{"formula": "gallium(III) nitride (GaN)", "case": "Rh_i, total spin moment of 1 μB in the 0 charge state and 0 μB in the -1 charge state, with a metastable structure in the 0 charge state", "xc": "DD-r2SCAN", "remark": "such values missed their lab check", "emission bandwidth at 0 K for hole capture by a center of charge -1 [eV]": 0.42}
{"formula": "aluminum nitride (AlN)", "case": "V_Al, total spin moment of 1 μB in the -2 charge state and 0 μB in the -3 charge state, with a metastable structure in the -2 charge state", "xc": "HISS", "remark": "such values missed their lab check", "FWHM at 0 K of the luminescence from electron capture by a centre of charge -2 [eV]": 0.60, "emission bandwidth at 0 K for hole capture by a center of charge -3 [eV]": 0.58}
{"formula": "m-zirconium oxide", "case": "Ru_Zr, net magnetization 3 μB (q = +1), 2 μB (q = 0)", "xc": "HISS", "remark": "the host also self-traps holes; such values missed their lab check", "emission bandwidth at 0 K for hole capture by a center of charge 0 [eV]": 0.53}
{"formula": "monoclinic HfO2", "sg": "P21/c", "case": "N on O's site, on the O site with 4 Hf neighbours at a mean 2.20 Å, net spin 1 μB at charge 0 and 0 μB at charge -1, in a metastable form at charge 0", "xc": "DD-r2SCAN", "remark": "one charge is never the lowest (negative U); the host also self-traps holes; such values missed their lab check", "emission bandwidth at 0 K for hole capture by a center of charge -1 [eV]": 0.50}
{"formula": "β-silicon nitride", "sg": "P6_3/m, hexagonal", "case": "Re_Si, net magnetization 2 μB (q = +1), 1 μB (q = 0)", "xc": "DD-r2SCAN", "remark": "such values missed their lab check", "FWHM at 0 K of the luminescence from electron capture by a centre of charge +1 [eV]": 0.48, "emission bandwidth at 0 K for hole capture by a center of charge 0 [eV]": 0.49}
{"formula": "low quartz (silicon dioxide)", "case": "Ir_Si, total spin moment of 3 μB in the 0 charge state and 2 μB in the -1 charge state, with a metastable structure in the -1 charge state", "xc": "HISS", "remark": "such values missed their lab check", "FWHM at 0 K of the luminescence from electron capture by a centre of charge 0 [eV]": 0.55, "emission bandwidth at 0 K for hole capture by a center of charge -1 [eV]": 0.57}
{"formula": "carbon (C)", "sg": "Fd-3m, cubic", "case": "Ni_C, net magnetization 1 μB (q = +1), 2 μB (q = 0)", "xc": "HISS", "remark": "the spin is unsure; such values missed their lab check", "FWHM at 0 K of the luminescence from electron capture by a centre of charge +1 [eV]": 0.22, "emission bandwidth at 0 K for hole capture by a center of charge 0 [eV]": 0.23}
{"formula": "4H-silicon carbide", "case": "Be_C, at the k site of the C sublattice, magnetization 0 μB (charge state +2) and 1 μB (charge state +1), metastable geometry in charge state +1", "xc": "DD-r2SCAN", "remark": "it has rearranged away from the named sites; one charge is never the lowest (negative U); such values missed their lab check", "FWHM at 0 K of the luminescence from electron capture by a centre of charge +2 [eV]": 0.37, "emission bandwidth at 0 K for hole capture by a center of charge +1 [eV]": 0.39}
{"formula": "hafnium orthosilicate (HfSiO4)", "sg": "I4_1/amd, tetragonal", "case": "V_Si, total spin moment of 1 μB in the -3 charge state and 0 μB in the -4 charge state, with a metastable structure in the -4 charge state", "xc": "DD-r2SCAN", "remark": "one charge is never the lowest (negative U); such values missed their lab check", "FWHM at 0 K of the luminescence from electron capture by a centre of charge -3 [eV]": 0.59, "emission bandwidth at 0 K for hole capture by a center of charge -4 [eV]": 0.55}
{"formula": "alpha-Al2O3", "sg": "R-3c", "case": "interstitial Ru, net spin 1 μB at charge -1 and 0 μB at charge -2", "xc": "HISS", "remark": "one charge is never the lowest (negative U); such values missed their lab check", "emission bandwidth at 0 K for hole capture by a center of charge -2 [eV]": 0.64}
{"formula": "beta-Ga2O3", "sg": "C2/m", "case": "N on O's site, on the O site with 4 Ga neighbours at a mean 2.01 Å, net spin 1 μB at charge 0 and 0 μB at charge -1, in a metastable form at charge 0", "xc": "DD-r2SCAN", "remark": "such values missed their lab check", "FWHM at 0 K of the luminescence from electron capture by a centre of charge 0 [eV]": 0.59}
{"formula": "silicon (Si)", "case": "nearest-neighbor Ag_Si–H_i pair, net magnetization 1 μB (q = -1), 0 μB (q = -2)", "xc": "HISS", "remark": "this level is far from its measurements; such values missed their lab check", "emission bandwidth at 0 K for hole capture by a center of charge -2 [eV]": 0.12}